Computed values

TiSnTe4 [P3m1] / HSE06+D3(BJ) / calculated energy gap: 0.00 eV
tetragonal ZrO2, -2% [001] uniaxial strain / r2SCAN meta-GGA / avg. transverse strain ε_T: 0.221 %
Sr2Mg2SiGe [P4mm] / r2SCAN meta-GGA / enthalpy of formation: -0.56 eV per atom
Ti2HfSb [P4/mmm], fixed Ti2NbSb cell / r2SCAN meta-GGA / ρλ figure of merit for basal-plane transport: 13.64 10⁻¹⁶ Ω m² / ρλ figure of merit for c-axis transport: 11.63 10⁻¹⁶ Ω m²
TiNb2VN4 [Pmm2] / DFT (PBEsol) / calculated energy gap: 0.00 eV
SrPtGe3 [Fmm2] / SG4 / cell volume per atom: 20.1 Å³ per atom
MgZnTe2 [P-4m2], superlattice, 2/2 stacking / HSE06 hybrid DFT / calculated energy gap: 2.61 eV
tetragonal YNbO4 [I4_1/a] / WC (remark: doubtful: it includes the strain energy of another functional's geometry) / enthalpy of formation: -3.31 eV per atom
Ca2Pt2Cd [Immm] / DFT (PBEsol) / ρ(300 K): 10.7 μΩ-cm
PtGe2 [Pnnm], (001) biaxial strain, ε = -1% / r2SCAN meta-GGA / density of states within about 0.2 eV of the Fermi energy: 0.392 states/eV per atom / strain energy: 2.421 meV atom⁻¹ / ⟨σ_∥⟩ (tension positive): -1.781 GPa
VZn2Al [P4/mmm] / DFT-LDA / density of states within about 0.2 eV of the Fermi energy: 0.346 states/eV per atom / mean magnitude of the group velocity on the Fermi surface: 4.292 10⁵ m/s
Rb2MgSiTe4 [I-42m] / BLYP / directionally averaged hole effective mass (harmonic mean): 1.302 mₑ / G_Hill: 5.98 GPa / Hill Young's modulus E_H: 15.50 GPa / elastic stiffness c11: 20.10 GPa / elastic stiffness c12: 8.93 GPa
MoPtZn [P4mm] / r2SCAN+SOC / density of states within about 0.2 eV of the Fermi energy: 0.560 states/eV per atom
Ga2SiS [I-42d] / PET-OMat-S (machine-learned potential) / G_Hill: 37.84 GPa / Hill Young's modulus E_H: 93.76 GPa / elastic stiffness c11: 93.38 GPa / elastic stiffness c12: 44.20 GPa / elastic stiffness c13: 40.68 GPa / elastic stiffness c33: 100.5 GPa
Pb2CdSnSe4 [R3m] / OFR2 / cell volume per atom: 26.4 Å³ per atom
Co2SbAsO2 [P2_1] / r2SCAN meta-GGA / cell volume per atom: 12.6 Å³ per atom
Zr2NTe [P6_3/mmc] / PET-MAD-S 1.6 (machine-learned potential) / lowest zone-center optical phonon frequency (negative if imaginary): 84.61 cm⁻¹
TiTaWAl [P4mm] / r2SCAN meta-GGA / density of states within about 0.2 eV of the Fermi energy: 0.536 states/eV per atom / mean magnitude of the group velocity on the Fermi surface: 2.994 10⁵ m/s / polarization-averaged intraband plasma energy: 3.034 eV / intraband plasma energy for polarisation parallel to the basal plane: 3.141 eV / Drude plasma energy ħω_p along the c axis: 2.808 eV / ⟨ρλ⟩ (orientational average): 18.51 10⁻¹⁶ Ω m²
HfNbN2 [Pmma] / DFT (PBEsol) / bulk modulus: 305 GPa
NaSr2NSe [P4/mmm] / DFT (PBEsol) / bulk modulus: 47 GPa
fct FePt, +2% [100] uniaxial strain / r2SCAN meta-GGA (remark: without LO-TO splitting) / highest Γ-point phonon frequency: 237 cm⁻¹
Ti2ZrC3 [Immm] / r2SCAN+SOC / enthalpy of formation: -0.98 eV per atom
Bi2VSbO8 [I-4] / r2SCAN meta-GGA / cell volume per atom: 13.2 Å³ per atom
MgTiPdIn [P4mm], fixed MgTiCuIn cell / r2SCAN meta-GGA / ρλ figure of merit for basal-plane transport: 17.30 10⁻¹⁶ Ω m² / ρλ figure of merit for c-axis transport: 9.125 10⁻¹⁶ Ω m²
Rh2Co3Ni [C2/m], -1% [001] uniaxial strain / SevenNet-l3i5 (machine-learned potential) / cell volume per atom: 12.2 Å³ per atom
Hf3ZrTi2Au3Cu3 [Cmm2], uniaxially strained by +2.4% along [001], zero transverse strain / r2SCAN meta-GGA (remark: without LO-TO splitting) / highest Γ-point phonon frequency: 242 cm⁻¹
MgCd3SeTe2S [Pm] / r2SCAN+rVV10 / enthalpy of formation: -0.76 eV per atom
HfAuCuIn [F-43m], fixed HfPdCuIn cell / r2SCAN+rVV10 / calculated energy gap: 0.00 eV
Mg3Cd [Fm-3m] / DFT (PBEsol) / enthalpy of formation: -0.04 eV per atom [experimental value: Mg3Cd (DO19, P63/mmc): formation enthalpy = -22.6 kJ/mol, or -0.0585 eV/atom]
In3GaAsSb3 [R3m] / DFT (PBEsol) / enthalpy of formation: -0.09 eV per atom
In3GaSe6 [R3] / HSE06 hybrid DFT / calculated energy gap: 0.00 eV
SrZn2P2 [I4/mmm] / DFT (PBEsol) / G_Hill: 23.23 GPa / Hill Young's modulus E_H: 62.17 GPa / elastic stiffness c11: 155.1 GPa / elastic stiffness c12: 18.70 GPa / elastic stiffness c13: 32.43 GPa / elastic stiffness c33: 104.0 GPa